Calculated properties

Crystal  Symmetry  Case  Theory  Remark  Result
hydroxylated (101) face of α-cristobalite SiO2 with 4.9 OH nm⁻² present as single silanols  -  band of the symmetric C-H stretch of CH3 bonded to C (one mode per cell) at the reacting site after the step Hf-O-H* + ZnEt2 → Hf-O-ZnEt* + C2H6 (earlier: HfCl4 binds at O-H and loses Cl as HCl, then H2O replaces the grafted group's Cl with OH, releasing HCl (three times)), cell area 1.6 nm²  DFT (PBEsol)  such values missed their lab check in r2SCAN+rVV10; another conformer than in r2SCAN+rVV10; the product may have lower forms  band position (harmonic approximation) 2935 1/cm
hydroxylated (0001) surface of α-Al2O3 at a bridging OH coverage of 15.3 nm⁻²  -  band of the O-C stretch of CH3 bonded to O (2 modes per cell) at the reacting site after the step O-H* + SiPh(OMe)3 → O-SiPh(OMe)2* + MeOH, cell area 1.4 nm²  rev-vdW-DF2  such values missed their lab check in r2SCAN+rVV10; the product may have lower forms  harmonic vibrational frequency (intensity-weighted average) 1070 1/cm
bare monoclinic HfO2(-111)  -  band of the rock of CH3 bonded to Si (the highest in wavenumber of 3 such; 2 modes per cell) at the reacting site after the step SiMe2(NMe2)2 → SiMe2(NMe2)* + NMe2*, 1.3 nm² cell  rev-vdW-DF2  such values missed their lab check in r2SCAN+rVV10; the product may have lower forms  harmonic vibrational frequency (intensity-weighted average) 819 1/cm
H-terminated Si(110) (apart from the reaction site)  -  band of the Si-C stretch of CH3 bonded to Si (one mode per cell) at the reacting site after the step SiH3CH3(g) → SiH3* + CH3* (at two bonded surface atoms (bare Si and bare Si)), cell area 1.3 nm²  DFT (PBEsol)  the product may have lower forms  band position (harmonic approximation) 676 1/cm
amorphous InGaZnO4 with 6.9 OH per nm²  -  band of the Si-O stretch of O bonded to Ga and Si (mixed with the Ga-O stretch of O bonded to Ga and Si; one mode per cell) at the reacting site before the step O-SiH2(NHtBu)* + H2O → O-SiH2(OH)* + tBuNH2 (earlier: SiH2(NHtBu)2 binds at O-H and loses NHtBu as tBuNH2), 1.2 nm² cell  rev-vdW-DF2  such values missed their lab check in r2SCAN+rVV10; one small patch, and a learned potential made the glass  band position (harmonic approximation) 939 1/cm
(0001)-oriented β-Si3N4 with 6.0 NH2 and 6.0 NH surface species per nm²  -  band of the C-C stretch of CH bonded to two C and Ru (mixed with the skeletal bend at CH bonded to two C and Ru; C-C stretch of CH2 bonded to two C; the lower in wavenumber of 2 such; one mode per cell) at the reacting site after the step Ru(chd)(CO)3 → Ru(chd)(CO)2* + CO (chd = 1,3-cyclohexadiene), cell area 1.5 nm²  DFT (PBEsol)  such values missed their lab check in r2SCAN+rVV10; the product may have lower forms  band position (harmonic approximation) 998 1/cm
pristine Ir(111)  -  band of the bend of CH bonded to two C and Co (mixed with the C-C stretch of CH bonded to two C and Co; the 3rd highest in wavenumber of 6 such; 2 modes per cell) at the reacting site after the step CoCp(CO)2 → Co(C5H5)(CO)* + CO*, cell area 1.0 nm²  DFT (PBEsol)  such values missed their lab check in r2SCAN+rVV10; the product may have lower forms  harmonic vibrational frequency (intensity-weighted average) 1029 1/cm
GaN  -  pair made of an O-on-N substitution and a F interstitial defect (O_N–F_i), charge 0, Cs symmetry, local vibrational mode: the highest of 5, mostly of atoms other than the defect's O and F  PBEsol at r²SCAN's lattice  may lie within the host's longitudinal optical band  harmonic mode frequency ω (72-site supercell, Brillouin zone sampled at one point) 758 1/cm
monoclinic ZrO2  P21/c  N on O's site next to Y on Zr's site, charge +4, at a 3-fold site of O, C1 symmetry, local vibrational mode: the 2nd highest of 3, mainly a stretch of O-N  PBEsol at r²SCAN's lattice  its lab check passed, but had no case like this; the structure may be metastable in r2SCAN  harmonic wavenumber ν̃ 1199 1/cm
monoclinic Ga2O3  -  pair made of a Be-on-Ga substitution and a F-on-O substitution (Be_Ga–F_O), charge 0, at a 4-fold site of Ga and a 3-fold site of O, Cs symmetry, local vibrational mode: the highest of 2  PBEsol at r²SCAN's lattice  its lab check passed, but had no case like this  harmonic wavenumber ν̃ 897 1/cm
pristine Ru(0001)  -  band of the Ti-Cl stretch of Cl bonded to Ti (one mode per cell) at the reacting site before the step TiCl3* → TiCl2* + Cl* (earlier: TiCl4 dissociates at its bond to Cl), cell area 1.0 nm²  r²SCAN+rVV10  such values missed their lab check in r2SCAN+rVV10  band position (harmonic approximation) 445 1/cm
bixbyite In2O3  Ia-3, cubic  pair made of interstitial O and interstitial O (O_i–O_i), charge -2, C1 symmetry, local vibrational mode: the 2nd highest of 5  HSE06 at r²SCAN's lattice  its lab check passed, but had no case like this  harmonic mode frequency ω (80-site supercell, Brillouin zone sampled at one point) 725 1/cm